First-principles data

[r²SCAN+rVV10] Ca2MnSb2 (#36): C44 = 19.2 GPa, C55 = 31.8 GPa, C66 = 36.9 GPa
[r2SCAN meta-GGA] magnesium hexafluorostannate (#148): C15 = 0.1 GPa
[r2SCAN meta-GGA] Zr2CuGe2 (C2/m): C46 = -3.5 GPa
[r²SCAN+rVV10] C24H30Dy2O18P6 (#2): C24 = -1.3 GPa, C25 = 2.8 GPa, C26 = 3.5 GPa, C34 = -12.7 GPa, C35 = -6.8 GPa, C36 = -0.8 GPa
[r2SCAN meta-GGA] Pt6Al2B (Fm-3m) (remark: elastically unstable): C11 = 299 GPa, C12 = 195 GPa, C44 = -9.4 GPa
[r2SCAN meta-GGA] YRh2B (#63) (remark: elastically unstable): C11 = 241 GPa, C12 = 130 GPa, C13 = 143 GPa, C22 = 222 GPa, C23 = 148 GPa, C33 = 251 GPa
[r2SCAN meta-GGA] MnTi3Se6 (#148): C15 = 4.1 GPa
[r²SCAN+rVV10] Sn(BF4)2 (C2/m): C46 = -4.8 GPa
[r²SCAN+U] Mn7SbO8(AsO4) (Imma): C11 = 218 GPa, C12 = 89.3 GPa, C13 = 108 GPa, C22 = 227 GPa, C23 = 103 GPa, C33 = 173 GPa
[r2SCAN meta-GGA] Nb3Mn8Zn (#8): C44 = 73.8 GPa, C55 = 67.4 GPa, C66 = 88.4 GPa, C15 = -4.2 GPa, C25 = 7.4 GPa, C35 = 7.0 GPa
[r2SCAN meta-GGA] La4Rh2Au5 (P2/m): C11 = 133 GPa, C12 = 54.5 GPa, C13 = 67.2 GPa, C22 = 102 GPa, C23 = 46.7 GPa, C33 = 71.9 GPa
[r2SCAN meta-GGA] Sc3Ru2In3 (#189): C11 = 165 GPa, C12 = 86.2 GPa, C13 = 66.5 GPa, C33 = 143 GPa, C44 = 44.0 GPa
[r²SCAN+U] FeAl4O7 (#63) (remark: elastically unstable): C11 = 253 GPa, C12 = 113 GPa, C13 = 102 GPa, C22 = 179 GPa, C23 = 75.2 GPa, C33 = 267 GPa
[r2SCAN meta-GGA] La2Co2Sn (#15): C44 = 32.6 GPa, C55 = 32.7 GPa, C66 = 30.1 GPa, C15 = -4.8 GPa, C25 = -1.3 GPa, C35 = 0.8 GPa
[r²SCAN+rVV10] C4H7K3O12P2 (#2): C11 = 27.6 GPa, C12 = 14.1 GPa, C13 = 13.8 GPa, C22 = 26.1 GPa, C23 = 17.8 GPa, C33 = 64.6 GPa
[r²SCAN+U] GdNi2O4 (#15): C11 = 204 GPa, C12 = 109 GPa, C13 = 124 GPa, C22 = 391 GPa, C23 = 139 GPa, C33 = 224 GPa
[r2SCAN meta-GGA] Y3ScMg (#12): C11 = 80.7 GPa, C12 = 19.1 GPa, C13 = 34.7 GPa, C22 = 73.7 GPa, C23 = 27.4 GPa, C33 = 70.0 GPa
[r2SCAN meta-GGA] copper germanate (#14): C44 = 55.0 GPa, C55 = 94.4 GPa, C66 = 73.1 GPa, C15 = 28.8 GPa, C25 = -9.7 GPa, C35 = 30.5 GPa
[r2SCAN meta-GGA] InGa7N8 (Cm): C46 = 0.8 GPa
[r²SCAN+rVV10] C6H18I4N2Pb (#14): C11 = 23.5 GPa, C12 = 6.3 GPa, C13 = 12.0 GPa, C22 = 23.1 GPa, C23 = 13.7 GPa, C33 = 27.4 GPa
[r²SCAN+rVV10] C15H15NO2 (P-1): C11 = 17.5 GPa, C12 = 5.8 GPa, C13 = 10.5 GPa, C22 = 29.8 GPa, C23 = 12.4 GPa, C33 = 24.6 GPa
[r²SCAN+rVV10] La2SiTe (#166): C11 = 98.0 GPa, C12 = 30.6 GPa, C13 = 41.1 GPa, C33 = 88.5 GPa, C44 = 46.6 GPa, C14 = 18.3 GPa
[r2SCAN meta-GGA] Mg8NiIn2 (#71): C44 = 30.8 GPa, C55 = 18.3 GPa, C66 = 38.6 GPa
[r2SCAN meta-GGA] Ca2BiGaO6 (P21/c): C11 = 242 GPa, C12 = 109 GPa, C13 = 100 GPa, C22 = 266 GPa, C23 = 104 GPa, C33 = 244 GPa
[r2SCAN meta-GGA] TiMn4Ga (#12): C11 = 180 GPa, C12 = 60.8 GPa, C13 = 27.5 GPa, C22 = 113 GPa, C23 = 67.8 GPa, C33 = 190 GPa
[r2SCAN meta-GGA] Zr6NiGa2 (#189): C11 = 191 GPa, C12 = 75.7 GPa, C13 = 77.9 GPa, C33 = 179 GPa, C44 = 52.6 GPa
[r2SCAN meta-GGA] Ca3Mg2Al9 (#71): C44 = 40.3 GPa, C55 = 34.7 GPa, C66 = 47.2 GPa
[r²SCAN+rVV10] MnTaSe4 (#12): C11 = 43.3 GPa, C12 = 13.4 GPa, C13 = 25.9 GPa, C22 = 107 GPa, C23 = 25.8 GPa, C33 = 75.6 GPa
[r2SCAN meta-GGA] MoCr8 (I4/mmm): C11 = 318 GPa, C12 = 17.9 GPa, C13 = 18.5 GPa, C33 = 308 GPa, C44 = 101 GPa, C66 = 99.1 GPa
[r2SCAN meta-GGA] CuMg2TeO6 (#1): C24 = 40.9 GPa, C25 = -4.9 GPa, C26 = 1.9 GPa, C34 = 30.0 GPa, C35 = -12.7 GPa, C36 = 3.6 GPa
[r2SCAN meta-GGA] Tl3BS3 (#11): C46 = 2.5 GPa
[r2SCAN meta-GGA] Ti12PtAl3 (#123): C11 = 157 GPa, C12 = 91.2 GPa, C13 = 97.4 GPa, C33 = 158 GPa, C44 = 60.4 GPa, C66 = 77.1 GPa